Computed values

Calculations on SmB5P (P4mm) (uniaxial strain ∥ [001]: +2.4%) with GGA-PBE yield a D(E) averaged from about 0.2 eV below to about 0.2 eV above E_F of 1.123 states/eV per atom, a spin polarization around the Fermi energy of 70.90 %, a maximum atom-resolved spin moment of 5.494 μ_B, a total energy per atom referenced to zero strain of 1.942 meV atom⁻¹ and a longitudinal stress in uniaxial tension (+) or compression (−) of 1.696 GPa.
Calculations on CdHgMg3Se5 (Imm2) with PET-MAD-S 1.6 (machine-learned potential) yield a V/N of 27.5 Å³/atom.